Simulation summary

monoclinic Mo2F5 (space group C2/c), keeping the Cr2F5 lattice; DFT (LDA) (remark: doubtful); electronic density of states near the Fermi level (within about 0.4 eV): 0.823 states/eV per atom; maximum spin magnetic moment on a single atom: 1.645 Bohr magnetons
rhombohedral ordered W0.5Mo0.5B2 (space group R-3m), +1.5% (10-10) biaxial strain; DFT-PBEsol; electronic density of states near the Fermi level (within about 0.4 eV): 0.293 states/eV per atom; energy relative to the unstrained structure: 8.902 meV atom⁻¹; direction-averaged in-plane stress σip (positive for tension): 10.77 GPa
monoclinic In3Au5O4 (space group Cm); rev-vdW-DF2; electronic density of states near the Fermi level (within about 0.4 eV): 0.166 states/eV per atom
cubic BaPtP (space group P213), +3% uniaxial strain parallel to [111]; vdW-DF-C09; electronic density of states near the Fermi level (within about 0.4 eV): 0.404 states/eV per atom
Mo4FeS8 (space group F-43m), on the lattice of V4FeS8; WC; electronic density of states near the Fermi level (within about 0.4 eV): 0.607 states/eV per atom; spin polarization P close to the Fermi level: -12.11 %; maximum spin magnetic moment on a single atom: 3.096 Bohr magnetons
Zr2TiMoS8 (space group P2/m); DFT (LDA); electronic density of states near the Fermi level (within about 0.4 eV): 0.403 states/eV per atom
monoclinic TaW3GeSi7 (space group Cm); DFT-PBE (remark: doubtful: the average over energy may be far from the value at the Fermi level itself, and can even change the other way); electronic density of states near the Fermi level (within about 0.4 eV): 0.220 states/eV per atom
hexagonal Nb5As6 (space group P63/mcm); DFT-PBE; electronic density of states near the Fermi level (within about 0.4 eV): 0.562 states/eV per atom